Calculated properties

isolated system of one neutral gold atom and one neutral thallium atom, pair energy minus the sum of the isolated-atom energies, lowest state found; scalar-relativistic r²SCAN (remark: not checked against measurements; lacks spin-orbit coupling, which matters here); pair interaction energy at an interatomic distance of 1.2 Å: 163.5 eV; pair interaction energy at an interatomic distance of 1.3 Å: 107.0 eV; pair interaction energy at an interatomic distance of 1.4 Å: 70.27 eV; pair interaction energy at an interatomic distance of 1.5 Å: 45.31 eV; pair interaction energy at an interatomic distance of 1.6 Å: 28.57 eV; pair interaction energy at an interatomic distance of 1.8 Å: 9.832 eV
isolated system of one neutral argon atom and one neutral bromine atom, pair energy minus the sum of the isolated-atom energies, lowest state found; scalar-relativistic Hartree-Fock (remark: not checked against measurements); pair interaction energy at an interatomic distance of 0.2 Å: 11571.2 eV; pair interaction energy at an interatomic distance of 0.25 Å: 7079.3 eV; pair interaction energy at an interatomic distance of 0.3 Å: 4605.6 eV; pair interaction energy at an interatomic distance of 0.35 Å: 3172.0 eV; pair interaction energy at an interatomic distance of 0.4 Å: 2290.9 eV; pair interaction energy at an interatomic distance of 0.45 Å: 1681.6 eV
isolated system of one neutral lithium atom and one neutral lutetium atom, pair energy minus the sum of the isolated-atom energies, lowest state found; scalar-relativistic MP2 (remark: not checked against measurements); pair interaction energy at an interatomic distance of 0.125 Å: 9026.0 eV; pair interaction energy at an interatomic distance of 0.15 Å: 6461.0 eV; pair interaction energy at an interatomic distance of 0.2 Å: 3581.3 eV; pair interaction energy at an interatomic distance of 0.25 Å: 2160.4 eV; pair interaction energy at an interatomic distance of 0.3 Å: 1399.5 eV; pair interaction energy at an interatomic distance of 0.35 Å: 953.4 eV
isolated system of one neutral iridium atom and one neutral lead atom, pair energy minus the sum of the isolated-atom energies, lowest state found; scalar-relativistic CCSD(T) (remark: not checked against measurements; lacks spin-orbit coupling, which matters here); pair interaction energy at an interatomic distance of 2 Å: 0.509 eV; pair interaction energy at an interatomic distance of 2.2 Å: -2.489 eV
isolated system of one neutral calcium atom and one neutral vanadium atom, pair energy minus the sum of the isolated-atom energies, lowest state found; scalar-relativistic PBE0 (remark: not checked against measurements); pair interaction energy at an interatomic distance of 0.2 Å: 8815.7 eV; pair interaction energy at an interatomic distance of 0.25 Å: 5543.5 eV; pair interaction energy at an interatomic distance of 0.3 Å: 3633.9 eV; pair interaction energy at an interatomic distance of 0.35 Å: 2460.6 eV; pair interaction energy at an interatomic distance of 0.4 Å: 1713.9 eV; pair interaction energy at an interatomic distance of 0.45 Å: 1233.8 eV
isolated system of one neutral fluorine atom and one neutral molybdenum atom, pair energy minus the sum of the isolated-atom energies, lowest state found; scalar-relativistic r²SCAN (remark: not checked against measurements); pair interaction energy at an interatomic distance of 0.2 Å: 7220.1 eV; pair interaction energy at an interatomic distance of 0.25 Å: 4512.5 eV; pair interaction energy at an interatomic distance of 0.3 Å: 2942.1 eV; pair interaction energy at an interatomic distance of 0.35 Å: 1999.6 eV; pair interaction energy at an interatomic distance of 0.4 Å: 1413.3 eV; pair interaction energy at an interatomic distance of 0.45 Å: 1031.6 eV
isolated system of one neutral lithium atom and one neutral rhodium atom, pair energy minus the sum of the isolated-atom energies, lowest state found; scalar-relativistic r²SCAN (remark: not checked against measurements); pair interaction energy at an interatomic distance of 1.4 Å: 2.728 eV; pair interaction energy at an interatomic distance of 1.5 Å: 1.377 eV; pair interaction energy at an interatomic distance of 1.6 Å: 0.447 eV; pair interaction energy at an interatomic distance of 1.8 Å: -0.746 eV; pair interaction energy at an interatomic distance of 2 Å: -1.414 eV
isolated system of one neutral potassium atom and one neutral tungsten atom, pair energy minus the sum of the isolated-atom energies, lowest state found; scalar-relativistic CCSD(T) (remark: not checked against measurements; lacks spin-orbit coupling, which matters here); pair interaction energy at an interatomic distance of 1 Å: 144.5 eV; pair interaction energy at an interatomic distance of 1.1 Å: 93.97 eV; pair interaction energy at an interatomic distance of 1.2 Å: 62.39 eV; pair interaction energy at an interatomic distance of 1.3 Å: 41.92 eV; pair interaction energy at an interatomic distance of 1.4 Å: 28.41 eV; pair interaction energy at an interatomic distance of 1.5 Å: 19.19 eV